{"formula": "Bi3InNi2", "sg": "P42/mcm", "xc": "BEEF-vdW", "electronic density of states near the Fermi level (within about 0.4 eV) [states/eV per atom]": 0.568}
{"formula": "V5Se4", "sg": "I4/m", "case": "Li dopant on a vanadium site (12-fold site), site fraction 1/15", "xc": "vdW-DF2", "electronic density of states near the Fermi level (within about 0.4 eV) [states/eV per atom]": 0.775}